Computed values

transition state for H diffusion into Ti(0001), H coverage 1.9 × 10¹⁴ cm⁻², lowest-energy adsorption site ↔ lowest-energy subsurface site no deeper than 2.15 Å | rev-vdW-DF2 (remark: magnetic, but relaxed without spin) | height of H above the clean surface's top atoms -0.16 Å | distance from H to the nearest Ti 1.80 Å | Bader charge of H -0.78 e